{"compound": "La3AsSe6", "space_group": "Cmc21", "method": "r2SCAN+rVV10", "electron effective mass [electron masses]": 1.40}
{"compound": "C₁₄H₁₂Fe₂N₂O₆", "space_group": "P2₁/c, No. 14", "method": "r2SCAN+rVV10", "electron effective mass [electron masses]": 7.60}
{"compound": "Li₂SrCu₂N₂ (lithium strontium copper nitride)", "space_group": "I4₁/amd, No. 141", "method": "r2SCAN meta-GGA", "electron effective mass [electron masses]": 0.29}
{"compound": "MgMnV₄O₁₂ (magnesium manganese vanadium oxide)", "space_group": "C2, No. 5", "method": "r2SCAN+U", "electron effective mass [electron masses]": 11.00}
{"compound": "raspite-type PWO", "method": "r2SCAN meta-GGA", "electron effective mass [electron masses]": 3.50}
{"compound": "C₆H₆AgClO₄", "space_group": "Cmcm, No. 63", "method": "r2SCAN+rVV10", "electron effective mass [electron masses]": 0.90}
{"compound": "MgV₃O₈ (magnesium vanadium oxide)", "space_group": "Cm, No. 8", "method": "r2SCAN+U", "electron effective mass [electron masses]": 4.00}
{"compound": "CeHgV₂O₈ (cerium mercury vanadium oxide)", "space_group": "I4̄m2, No. 119", "method": "r2SCAN meta-GGA", "electron effective mass [electron masses]": 44.00}
{"compound": "BaMgCdF₆ (barium magnesium cadmium fluoride)", "space_group": "Imma, No. 74", "method": "r2SCAN meta-GGA", "electron effective mass [electron masses]": 0.60}
{"compound": "aragonite-type barium carbonate", "method": "r2SCAN meta-GGA", "electron effective mass [electron masses]": 0.94}
{"compound": "NaAg₂F₃ (sodium silver fluoride)", "space_group": "Pmmn, No. 59", "method": "r2SCAN meta-GGA", "electron effective mass [electron masses]": 0.52}
{"compound": "CaTbMo₂O₈ (calcium terbium molybdenum oxide)", "space_group": "I4̄, No. 82", "method": "r2SCAN+U", "electron effective mass [electron masses]": 5.50}
{"compound": "Mg₂Si₂AsP₃", "space_group": "C2, No. 5", "method": "r2SCAN meta-GGA", "electron effective mass [electron masses]": 0.36}
{"compound": "SrLa₂GeN₄", "space_group": "Cmcm, No. 63", "method": "r2SCAN meta-GGA", "electron effective mass [electron masses]": 0.44}
{"compound": "RbLi3Cd4F12", "space_group": "Im-3", "method": "r2SCAN meta-GGA", "electron effective mass [electron masses]": 0.54}
{"compound": "Nd₂GeCl₂", "space_group": "P3̄m1, No. 164", "method": "r2SCAN+rVV10", "electron effective mass [electron masses]": 0.28}
{"compound": "KHgMnCl₅ (potassium mercury manganese chloride)", "space_group": "C2/c, No. 15", "method": "r2SCAN+U+rVV10", "electron effective mass [electron masses]": 0.74}
{"compound": "BiWO₄F", "space_group": "C2/m, No. 12", "method": "r2SCAN meta-GGA", "electron effective mass [electron masses]": 2.30}
{"compound": "olivine Lu₂ZnS₄", "method": "r2SCAN meta-GGA", "electron effective mass [electron masses]": 0.62}
{"compound": "Ba₂P₂O₇ (barium diphosphate)", "space_group": "Amm2, No. 38", "method": "r2SCAN meta-GGA", "electron effective mass [electron masses]": 0.68}
{"compound": "C₁₆H₁₄O₁₀", "space_group": "P1̄, No. 2", "method": "r2SCAN+rVV10", "electron effective mass [electron masses]": 2.50}
{"compound": "TlCuPtCl₆ (thallium copper platinum chloride)", "space_group": "P312, No. 149", "method": "r2SCAN+rVV10", "electron effective mass [electron masses]": 1.40}
{"compound": "SrCo₄In₂Ge₄ (strontium cobalt indium germanide)", "space_group": "I4̄2m, No. 121", "method": "r2SCAN meta-GGA", "electron effective mass [electron masses]": 2.00}
{"compound": "Ta₂Ru₃Ge₂ (tantalum ruthenium germanide)", "space_group": "R3m, No. 160", "method": "r2SCAN meta-GGA", "electron effective mass [electron masses]": 0.34}
{"compound": "Ba₅As₂OSe", "space_group": "Cmc2₁, No. 36", "method": "r2SCAN+rVV10", "electron effective mass [electron masses]": 0.36}
{"compound": "Na4Ti5O12", "space_group": "P-3", "method": "r2SCAN meta-GGA", "electron effective mass [electron masses]": 2.60}
{"compound": "GeTa₃(PO₄)₆", "space_group": "R3, No. 146", "method": "r2SCAN meta-GGA", "electron effective mass [electron masses]": 3.30}
{"compound": "Cu₂CdCl₄ (copper cadmium chloride)", "space_group": "P4̄2m, No. 111", "method": "r2SCAN meta-GGA", "electron effective mass [electron masses]": 0.37}
{"compound": "In₂GaCrBr₆ (indium gallium chromium bromide)", "space_group": "R3̄, No. 148", "method": "r2SCAN+U+rVV10", "electron effective mass [electron masses]": 1.80}
{"compound": "Y₂Ag₃ScTe₆ (yttrium silver scandium telluride)", "space_group": "C2/m, No. 12", "method": "r2SCAN+rVV10", "electron effective mass [electron masses]": 0.75}
{"compound": "defect chalcopyrite mercury gallium selenide", "space_group": "I4̄, No. 82", "method": "r2SCAN+rVV10", "electron effective mass [electron masses]": 0.15}
{"compound": "Nd(NO3)(SO4)·3H2O", "space_group": "P21/m", "method": "r2SCAN+rVV10", "electron effective mass [electron masses]": 5.70}